First-principles data

orthorhombic Sc4AsTe3 in Cmmm, no. 65 | PBEsol | density of states within about 0.2 eV of the Fermi level 0.543 states/eV per atom
monoclinic ordered Sn0.75Ge0.25Te in P2/c, no. 13 | PBEsol | density 6.561 g/cm³ | mean distance to the nearest neighbour 3.043 Å | lattice constant a 7.605 Å | lattice constant b 8.743 Å | lattice constant c 7.580 Å | β of the conventional cell 109.4 °
orthorhombic GeSi4C in Imm2, no. 44, uniaxial strain ∥ [010]: +0.8% | r2SCAN | density of states within about 0.2 eV of the Fermi level 0.015 states/eV per atom | energy relative to the unstrained cell 0.792 meV/atom | uniaxial stress, positive in tension 1.821 GPa
monoclinic ordered Si0.5Sn0.25Ge0.25 in C2/m, no. 12 | LAK (remark: doubtful: a label or description may not fit the structure that was computed) | density of states within about 0.2 eV of the Fermi level 0.442 states/eV per atom